amorphous SiO2 with a surface OH density of 4.1 nm⁻², band of the symmetric Si-O stretch of OH bonded to Si (one mode per cell) at the reacting site before the step O-H* + (O)2Hf(C5H5)(NMe2)* → (O)3Hf(C5H5)* + HNMe2 (earlier: HfCp(NMe2)3 binds at O-H and loses NMe2 as HNMe2, then the grafted group loses NMe2 as HNMe2 to another O-H), lateral cell size 1.5 nm²
functional: PBEsol
remark: not checked against measurements; one small patch, and a learned potential made the glass
IR band intensity per simulation cell (electric field along the surface normal): 10 km/mol